Simulation summary

PBE run on InGaSe3, 2D sheet, uniaxial strain εyy = +1%, y in-plane and ⊥ shortest lattice vector (remark: doubtful) finished: E_vac − E_VBM = 6.18 eV
LDA run on SnSSe, 2D sheet finished: E_vac − E_VBM = 6.19 eV
PBE0@PBE run on BiSbS3, sheet finished: E_vac − E_VBM = 7.02 eV
PBE0@PBE run on Sb3GaSe4Te2, sheet, +3% biaxial strain in its plane (remark: doubtful) finished: E_vac − E_VBM = 5.57 eV
PBEsol run on W2Mo2S5Se3, 2D sheet (remark: doubtful) finished: E_vac − E_VBM = 5.33 eV
HSE06@PBE run on MoSTe, 2D sheet, ε_biax = +2% in plane (remark: doubtful) finished: E_vac − E_VBM = 4.48 eV
PBE run on MoSSe, 2D sheet, ε_biax = -1% in plane (remark: doubtful) finished: E_vac − E_VBM = 5.34 eV
PBEsol run on SnSiSSe3, sheet, +2.4% biaxial strain in its plane (remark: doubtful) finished: E_vac − E_VBM = 5.89 eV